When ordered Si<sub>0.4375</sub>Ge<sub>0.5625</sub> (P3m1) (+2.4% strain along the [0001] axis, no transverse cell relaxation) is calculated with Tersoff (force field) (remark: without LO-TO splitting), the ω<sub>max</sub>(Γ) is 489 cm⁻¹.